DFT results

| Crystal | Space group | Method | Polar well depth upper bound [meV/atom] | Non-polar reference's energy above the crystal [meV/atom] |
|---|---|---|---|---|
| monoclinic SrSn₃Se₄ | Pm | r²SCAN+rVV10 | 14.8 | 14.8 |
| rhombohedral Sn₃GeTe₄ | R3m | r²SCAN+rVV10 | 19.0 | 19.0 |
| rhombohedral BiInSe₂ | R3m | r²SCAN+rVV10 | -28.1 | -28.1 |